Simulation summary

LaY2ScTe4 (space group P2/m) by r2SCAN+rVV10 => states at the Fermi level 0.66 per eV per atom
Ni2Cu2Ga (space group C2/m) by r²SCAN => states at the Fermi level 0.53 per eV per atom
ScMgRu4Ga2 (space group P4/mmm) by r²SCAN => states at the Fermi level 0.97 per eV per atom
Pa2MgIr2 (space group P4/mbm) by r²SCAN => states at the Fermi level 0.99 per eV per atom
CeNi9Si2 (space group I41/amd) by r²SCAN => states at the Fermi level 0.56 per eV per atom
Y4AlAt5 (space group C2/m) by r2SCAN+rVV10 => states at the Fermi level 0.41 per eV per atom
Ta3Nb4W (space group P4/mmm) by r²SCAN => states at the Fermi level 1.16 per eV per atom
EuPt2Si2 (space group I4/mmm) by r²SCAN => states at the Fermi level 0.67 per eV per atom
Ba2SrAu (space group Cmcm) by r²SCAN => states at the Fermi level 0.94 per eV per atom
HfTiSn (space group P63/mmc) by r²SCAN => states at the Fermi level 0.22 per eV per atom
Ta6Cr5Fe (space group Immm) by r²SCAN => states at the Fermi level 0.64 per eV per atom
Pd8AuSn6 (space group R-3) by r²SCAN => states at the Fermi level 0.37 per eV per atom
Ti4SnC2Bi (space group P-6m2) by r²SCAN => states at the Fermi level 0.58 per eV per atom
Gd4PtCd (space group F-43m) by r²SCAN => states at the Fermi level 0.79 per eV per atom
Ni3CuSi6 (space group R-3m) by r²SCAN => states at the Fermi level 0.16 per eV per atom
Ti3NbGa2C2 (space group P3m1) by r²SCAN => states at the Fermi level 0.35 per eV per atom